KNO (C2/c) was studied in r²SCAN, where its ρ equals 2.42 g/cc, its formation energy with respect to competing phases equals 10 meV per atom and its cohesion energy equals 3.68 eV per atom. Within GGA-PBEsol, Pd$_3$Cu$_2$Zn (P$\bar{3}$m1) is found to have a ρ of 10.75 g/cc and a DOS at E$_F$ of 0.21 per eV per atom. Within r²SCAN, CaSiB (Immm) is found to have a ρ of 2.71 g/cc, a cohesion energy of 4.72 eV per atom and a DOS at E$_F$ of 0.311 per eV per atom. Ra$_2$AgAu (Amm2) was studied in r²SCAN, where its ρ equals 8.35 g/cc, its formation energy with respect to competing phases equals 8 meV per atom, its cohesion energy equals 2.76 eV per atom and its DOS at E$_F$ equals 0.64 per eV per atom. La$_4$NiN$_4$ (I4/mmm) was studied in r²SCAN, where its ρ equals 6.96 g/cc, its formation energy with respect to competing phases equals -2 meV per atom, its cohesion energy equals 5.77 eV per atom and its DOS at E$_F$ equals 0.28 per eV per atom. Within r²SCAN, Rh2CdIn (Fm-3m) is found to have a ρ of 11.04 g/cc, a formation energy with respect to competing phases of -11 meV per atom, a cohesion energy of 3.97 eV per atom and a DOS at E$_F$ of 0.37 per eV per atom. Within r2SCAN+rVV10, NbI$_5$Cl$_6$ (P$\bar{1}$) is found to have a ρ of 3.73 g/cc, a formation energy with respect to competing phases of 25 meV per atom and a cohesion energy of 2.64 eV per atom. Within r²SCAN, Li4ZnO3 (Imm2) is found to have a ρ of 3.14 g/cc, a formation energy with respect to competing phases of 29 meV per atom and a cohesion energy of 3.93 eV per atom. Within r2SCAN+rVV10, GaTeF (Cmce) is found to have a ρ of 4.53 g/cc and a cohesion energy of 3.53 eV per atom. Li7Ba2Au (R-3m) was studied in r2SCAN+rVV10, where its ρ equals 3.08 g/cc, its cohesion energy equals 2.10 eV per atom and its DOS at E$_F$ equals 0.54 per eV per atom. Within r²SCAN, Y$_2$ZrTc (Pnma) is found to have a ρ of 6.00 g/cc, a formation energy with respect to competing phases of 131 meV per atom, a cohesion energy of 5.12 eV per atom and a DOS at E$_F$ of 0.64 per eV per atom. Within r²SCAN, LiRh$_2$Sn (F$\bar{4}$3m) is found to have a ρ of 9.19 g/cc, a formation energy with respect to competing phases of 293 meV per atom and a DOS at E$_F$ of 0.91 per eV per atom. Within r²SCAN, YbMg$_4$S$_5$ (R$\bar{3}$m) is found to have a ρ of 3.86 g/cc, a formation energy with respect to competing phases of 30 meV per atom and a cohesion energy of 4.17 eV per atom. Be2VO3F3 (C2) was studied in LDA, where its ρ equals 2.60 g/cc. Within r2SCAN+rVV10, NaCa$_2$N (R$\bar{3}$m) is found to have a ρ of 1.82 g/cc, a formation energy with respect to competing phases of 16 meV per atom, a cohesion energy of 3.27 eV per atom and a DOS at E$_F$ of 0.31 per eV per atom. ruthenium tetraphosphide (RuP$_4$) (C2/c) was studied in r²SCAN, where its ρ equals 4.70 g/cc, its formation energy with respect to competing phases equals 19 meV per atom and its cohesion energy equals 4.48 eV per atom. Experimentally, RuP4 (r (CdP4 type), P21/c) has a density of 4.86 g/cm³ (298 K, X-ray density). Within r²SCAN, La$_2$NCl (R$\bar{3}$m) is found to have a ρ of 6.17 g/cc, a formation energy with respect to competing phases of -36 meV per atom, a cohesion energy of 5.34 eV per atom and a DOS at E$_F$ of 0.26 per eV per atom. Within r²SCAN, BaNbVO6 (Pc) is found to have a ρ of 5.14 g/cc and a cohesion energy of 6.30 eV per atom. Within r2SCAN+rVV10, Li$_2$Bi (Cmcm) is found to have a ρ of 5.78 g/cc, a formation energy with respect to competing phases of 35 meV per atom, a cohesion energy of 2.45 eV per atom and a DOS at E$_F$ of 0.17 per eV per atom. ordered LiCd$_{0.75}$Zn$_{0.25}$P (P$\bar{4}$3m) was studied in r²SCAN, where its ρ equals 4.27 g/cc, its formation energy with respect to competing phases equals 7 meV per atom and its cohesion energy equals 2.63 eV per atom. Within r²SCAN, NaSmGeS4 (P21) is found to have a ρ of 3.56 g/cc and a formation energy with respect to competing phases of 3 meV per atom. Within r²SCAN, Ga$_4$Al$_6$Sn (I4/mmm) is found to have a ρ of 4.76 g/cc, a formation energy with respect to competing phases of 101 meV per atom, a cohesion energy of 3.19 eV per atom and a DOS at E$_F$ of 0.40 per eV per atom. Within r2SCAN+rVV10, AgBiSn$_3$Te$_5$ (R3m) is found to have a ρ of 7.06 g/cc, a formation energy with respect to competing phases of 16 meV per atom and a cohesion energy of 3.10 eV per atom. Within r²SCAN, Rh6MoLi (No. 187) is found to have a ρ of 10.96 g/cc, a formation energy with respect to competing phases of 31 meV per atom, a cohesion energy of 5.15 eV per atom and a DOS at E$_F$ of 0.66 per eV per atom.